| Crystal | Symmetry | Case | Functional | Remark | Change in fault energy per 1% of sites, estimated for a dilute random solid solution [mJ/m²] |
|---|---|---|---|---|---|
| Ru | Fm-3m, No. 225 | Pd solute atom at an Ru lattice site, coherent TB on (111), | DFT-r2SCAN | this method missed its lab check; the reference site may not be converged | 9.3 |
| Ag | Fm-3m, No. 225 | In substituting for Ag at an intrinsic stacking fault (ISF) on (111) | r²SCAN (VASP) | this method missed its lab check; no larger than its uncertainty | -0.7 |
| Cu | Fm-3m | In on Cu's site at the intrinsic stacking fault on (111) | DFT-r2SCAN | this method missed its lab check | -4.3 |
| Ir | Fm-3m, No. 225 | La solute atom at an Ir lattice site, coherent TB on (111), | DFT-r2SCAN | this method missed its lab check; the reference site may not be converged | -9.8 |
| Rh | Fm-3m, No. 225 | Zr solute atom at an Rh lattice site, coherent TB on (111), | DFT-r2SCAN | this method missed its lab check | -9.1 |
| Zr | P63/mmc, No. 194 | substitutional Pd solute on the Zr site at the (0001) deformation fault (I2) | DFT-r2SCAN | this method missed its lab check | -8.9 |